Q: What does hybrid DFT (HSE06) give for a germanium dangling bond with three germanium neighbors after chlorine addition, close to the interface of HfO2 with Ge(001) (d = 0.4 Å into Ge, interface 1: upper Ge(001)/HfO2) (remark: one site in one model; the site was built around H, so may be tight; a lower structure may be missing; not checked against measurements)?
A: The Eb(Cl) at constant q = 0 (vs. free Cl atom, Eb > 0 means bound) is 1.87 eV, the Eb vs. free Cl atom (EF = EV of Ge, positive if bound) is 1.87 eV, the Cl binding energy with respect to the isolated atom, Fermi energy at the centre of the Ge band gap (positive if binding is favourable) is 1.61 eV and the energy gained on binding a free chlorine atom when the Fermi level lies at the conduction band minimum of germanium is 1.28 eV.